DFT results

Crystal	Case	Theory	Remark	Anharmonic wavenumber (Morse estimate) [cm-1]
hydroxylated α-cristobalite SiO2(101) (single silanols, 4.9 OH/nm²)	band of the O-H stretch of hydrogen-bonded OH bonded to Ru and Si (one mode per cell) at the reacting site after the step O-Ru(C5H5)(CO)2* + H2O → O-Ru(OH)(CO)2* + CpH (earlier: RuCpEt(CO)2 binds at O-H and loses Et as C2H6), cell area 1.6 nm²	r2SCAN+rVV10	such values missed their lab check in r2SCAN+rVV10; the product may have lower forms; rough for a hydrogen-bonded group	3394